compound  symmetry  system  theory  remark  result
gas-phase dissociation Si(nBu)Cl3⁻ → Si(nBu)Cl2 + Cl⁻  -  -  ωB97M-V//ωB97X-D3(BJ)  not checked against measurements  energy change on dissociation at 0 K 1.56 eV
bare Co(0001) surface  -  C atom (in CH3; bonded to 3 H, and to 3 Co of the surface) of reacted SiMe3Cl (split into C2H6Si (on Co), CH3 (on Co) and Cl (on Co)), surface coverage 1.19 nm⁻²  RPBE ΔSCF on r2SCAN+rVV10 geometries  its lab check passed, but had no case like this; other products may be lower  binding energy of the C 1s photoemission line (zero at the Fermi level, calibrated using one measured line) 283.94 eV
Re(0001) with a terrace Br density of 1.0 per nm²  -  etch step *ReBr2 + *Br → ReBr3(g) (the Re is an adatom, and takes Br from the terrace), lateral cell area of 1.05 nm²  r2SCAN+rVV10  not checked against measurements; the initial surface has a lower form; the open-shell product is less sure  E_rxn to the isolated products 6.84 eV
gaseous HfCl3(NH2)  -  name: amidotrichlorohafnium  ωB97M-V//ωB97X-D3(BJ)  -  Hf 5d character of the excess-electron orbital in the relaxed anion 58 %; Hf 6s character of the excess-electron orbital in the relaxed anion 27 %; Cl 3p character of the excess-electron orbital in the relaxed anion 5 %; excess-electron MO fraction outside the free atoms' occupied AO shells (optimized anion) 8 %; RMS radius of the excess-electron orbital in the relaxed anion 1.8 Å
pristine Ru(0001)  -  reaction [C4H10O3P]H* + Hf(NEtMe)4 → [C4H10O3P]Hf(NEtMe)3* + HNEtMe (Hf(NEtMe)4 = tetrakis(ethylmethylamido)hafnium) at a full inhibitor layer of butylphosphonic acid (bound by BuPO3H2 → PC4H10O3* + ½ H2; 5.7 per nm²), less one molecule per cell,, cell footprint 1.57 nm², gas pressure set to 10 Pa  transition-state theory on r2SCAN+rVV10  not checked against measurements; a chelated product may be lower; a higher saddle may lie on the way; a product has no bond to the surface, and might desorb; from a constrained structure, not a true saddle; the reference layer relaxed to a lower form; the separated products may be too high; with estimated vibrations  log10 of the site-normalised net rate (s⁻¹) at 150 °C, parallel reactions not considered -21.1; log10 of the site-normalised net rate (s⁻¹) at 250 °C, parallel reactions not considered -18.4; log10 of the site-normalised net rate (s⁻¹) at 350 °C, parallel reactions not considered -16.5
C2H5* dissociation into CH3* and CH2* on Rh(211)  -  -  RPBE//rev-vdW-DF2  not checked against measurements  Δ_rE for separately adsorbed species 0.01 eV
a-Al2O3 (7.2 OH/nm²)  -  O atom (in a molecule with no bond to the surface; bonded to C; accepting an H bond from O) of intact adsorbed CF3COOH, surface coverage 0.90 nm⁻²  PBEsol ΔSCF on r2SCAN+rVV10 geometries  its lab check passed, but had no case like this; one small patch, and a learned potential made the glass; the surface is metastable, as it has a lower form; at best metastable, as a reacted form is lower  oxygen 1s ionisation energy referred to the adsorbate-free surface's vacuum level after calibration against a single measured line 537.72 eV; O 1s BE shift from the substrate signal 1.68 eV
gaseous SiFClBrI  -  name: bromochlorofluoroiodosilane  ωB97X-D3(BJ)  -  ZPVE 0.202 eV; lowest harmonic frequency 97 cm⁻¹; highest harmonic vibrational frequency 927 cm⁻¹
(010) surface of fluorinated β-Ga2O3, 11.6 F atoms/nm²  -  ligand transfer F* + HBr → Br* + HF, which hands Br to a top Ga atom (originally bonded to 3 F and 2 O), lateral cell area of 1.37 nm²  transition-state theory on ωB97M-V//r2SCAN+rVV10  r2SCAN+rVV10 missed its lab check on barriers; the barrier may be largely the molecule's release from another site; the surface is metastable, as it has a lower form  log10 of the kinetic constant in s⁻¹ for the adsorbed molecule passing over the barrier at 150 °C 10.8; log10 of the kinetic constant in s⁻¹ for the adsorbed molecule passing over the barrier at 250 °C 11.2; log10 of the kinetic constant in s⁻¹ for the adsorbed molecule passing over the barrier at 350 °C 11.5
Ta3Be2  P4/mbm  cell and coordinates from the r²SCAN meta-GGA  r2SCAN+SOC  -  Fermi velocity averaged over the Fermi surface 4.13 ×10⁵ m/s
nickel monoaluminide  Pm-3m  O_i, another low-lying interstitial site, oxygen adjacent to 2 aluminum and 4 nickel atoms, 1.43 Å from the nearest aluminum position in the perfect crystal  DFT-r2SCAN  not checked against measurements  energy above the r2SCAN ground-state configuration (O coordinated by 2 Al and 2 Ni, ZPE not included) 0.02 eV
Mo(110) with half a monolayer of O adsorbed at three-fold hollows in a (2×1) pattern  -  C atom (in C2H6N; bonded to 3 H and N; one of 2 alike) of reacted ZrCp(NMe2)3 (split into C9H17N2Zr (on Mo and O) and C2H6N (on Mo)), surface coverage 0.89 nm⁻²  r2SCAN+rVV10  other products may be lower  shortest C-H bond distance 1.09 Å; distance from C to its farthest bonded H neighbor 1.10 Å; C–N bond length 1.47 Å; z coordinate relative to the highest non-hydrogen atom of the slab without adsorbate 1.7 Å
Si–Si hydrolysis of Si(OH)3-SiH3 (silicon cluster model, aqueous, NH3-assisted)  -  associative pathway, 3 additional explicit waters, etchant concentration 1 mol/L  ωB97M-V/SMD//B3LYP-D4  this method missed its lab check  electronic energy ΔE of the prereaction complex referenced to the free reactants -47.0 kJ/mol; E_el(TS1, Si-O formation) − E_el(separated reactants) -8.8 kJ/mol; electronic energy of intermediate 1 (adduct) referenced to the infinitely separated reactants -36.9 kJ/mol; electronic energy of the second transition state (Si–Si bond breaking) with respect to the isolated reactants -19.3 kJ/mol; E_elec rel. to isolated reactants (2nd intermediate, bond broken, new group on centre) -47.5 kJ/mol; relative electronic energy of TS3 (H transfer, separated reactants set to zero) -35.6 kJ/mol
the reaction CH3C(O)2CHC(CH3)O* → acac* + O* on Ni(111)  -  acac: acetylacetonate  RPBE//rev-vdW-DF2  -  activation energy from the adsorbed reactant 0.10 eV
pristine Cu(111)  -  RuO4 adsorbed on a full inhibitor layer of 2,2,6,6-tetramethyl-3,5-heptanedione (enol) (bound by Hthd → C11H19O2* + ½ H2; 1.3 per nm²), less one molecule per cell,, lateral cell area: 1.48 nm²  rev-vdW-DF2//r2SCAN+rVV10  not checked against measurements; a better pose may have been missed; the inhibitors move aside, over an unknown barrier  E_ads of the molecule (negative = bound) -2.90 eV
V_Ir at the fcc Ir(311) surface  -  surface reconstruction not considered  DFT-r2SCAN  not checked against measurements  Vineyard hopping prefactor ν across [0-11] 69 THz; unstable-mode frequency at the saddle point, across [0-11] (magnitude) 1.3 THz